Formula & Space group & System & Functional & Energy of the cheapest swap of two unlike atoms [eV] \\
\hline
Al$_3$Hf$_4$ & P6/mmm & elements: metals & r2SCAN meta-GGA & 2.72 \\